Calculated properties

| Formula | Space group | System | experiment | Functional | Result |
|---|---|---|---|---|---|
| InHf3B | Pm-3m, no. 221 | - | - | GGA-PBEsol | frequency of the lowest Γ-point optical mode (negative values denote imaginary frequencies) 116.9 1/cm; average distance an electron travels between collisions at room temperature 3.624 nm |
| Y4Si2N | I4/mmm, no. 139 | - | - | GGA-PBEsol | frequency of the lowest Γ-point optical mode (negative values denote imaginary frequencies) 97.26 1/cm |
| Cu5Ir2 | C2/m, no. 12 | - | - | PET-OMAD-S (machine-learned potential) | frequency of the lowest Γ-point optical mode (negative values denote imaginary frequencies) 101.7 1/cm |
| Ge4SSeTe2 | R3m, no. 160 | at 1.5 GPa | - | PET-MAD-S 1.6 (machine-learned potential) | frequency of the lowest Γ-point optical mode (negative values denote imaginary frequencies) 51.03 1/cm |
| SnCrO2 | P6_3/mmc, no. 194 | +0.75% biaxial strain in the (11-20) plane | - | GGA-PBEsol | frequency of the lowest Γ-point optical mode (negative values denote imaginary frequencies) 37.51 1/cm |
| Cu3NbSe3Te | R3m | - | - | r²SCAN | frequency of the lowest Γ-point optical mode (negative values denote imaginary frequencies) 72.49 1/cm; mean electronic dielectric constant ε_∞ 7.459; static refractive index n(0) averaged over directions 2.731 |
| Al2PbS4 | I422, no. 97 | - | - | PET-OMat-S (machine-learned potential) | frequency of the lowest Γ-point optical mode (negative values denote imaginary frequencies) -42.25 1/cm |
| LiNi2P2 | I4/mmm | +3% biaxial strain in the (001) plane | - | GGA-PBEsol | frequency of the lowest Γ-point optical mode (negative values denote imaginary frequencies) 134.4 1/cm |
| K3TeO3F3 | R3, no. 146 | - | - | GGA-PBEsol | frequency of the lowest Γ-point optical mode (negative values denote imaginary frequencies) 70.04 1/cm; mean electronic dielectric constant ε_∞ 2.459; static refractive index n(0) averaged over directions 1.568; optical anisotropy Δn (n_e − n_o) -0.018 |
| CaYNi2As2 | P-3m1 | - | - | GGA-PBEsol | frequency of the lowest Γ-point optical mode (negative values denote imaginary frequencies) 83.01 1/cm; phonon-induced electrical resistivity parallel to the basal plane at room temperature 12.24 uOhm cm; phonon resistivity ρ_ph parallel to c at room temperature 319.4 uOhm cm; EPC constant λ 0.194; average distance an electron travels between collisions at room temperature 12.23 nm |
| Mg2SiO4 | Cmc2_1, no. 36 | +2.4% biaxial strain in the (001) plane, other dimensions held | unstrained Mg2SiO4 (olivine): refractive index 1.65 (at 589 nm, mean index) | r²SCAN | frequency of the lowest Γ-point optical mode (negative values denote imaginary frequencies) 91.44 1/cm; mean electronic dielectric constant ε_∞ 3.118; static refractive index n(0) averaged over directions 1.766 |
| InIr2Zr | I4/mmm, no. 139 | - | - | PET-OMAD-S (machine-learned potential) | frequency of the lowest Γ-point optical mode (negative values denote imaginary frequencies) 123.2 1/cm |
| Sr2CuZnO4 | P4/mmm | +2% biaxial strain in the (001) plane, other dimensions held | - | GGA-PBEsol | frequency of the lowest Γ-point optical mode (negative values denote imaginary frequencies) -29.93 1/cm |
| PbAgBi | P63mc | on the lattice of CdAgBi | - | HSE | frequency of the lowest Γ-point optical mode (negative values denote imaginary frequencies) 45.83 1/cm |
| Bi2Ti4O11 | C2/m | +1% uniaxial strain along [010], other dimensions held | - | r²SCAN | frequency of the lowest Γ-point optical mode (negative values denote imaginary frequencies) -64.20 1/cm |
| Sr3CaS4 | P4/mmm, no. 123 | +1.5% biaxial strain in the (100) plane | - | r²SCAN+D3(BJ)-ATM | frequency of the lowest Γ-point optical mode (negative values denote imaginary frequencies) 63.91 1/cm; mean electronic dielectric constant ε_∞ 4.336; static refractive index n(0) averaged over directions 2.082 |